When rhombohedral Na4CsH5 in R-3m is calculated with r2SCAN meta-GGA, the formation energy from the elements is -0.22 eV per atom.